First-principles data

bare AlN(10-10), surface Al atom (bonded to 3 N, and to Cl of the adsorbate; level with the adsorbate-free surface's top heavy atom; one of 2 alike) beside intact adsorbed AlCl3, coverage 1.08 per nm² | r2SCAN+rVV10 (remark: at best metastable, as a reacted form is lower) | smallest bond length d(Al–N): 1.79 Å | longest Al-N bond distance: 1.90 Å | Al–Cl bond length to the adsorbate: 2.34 Å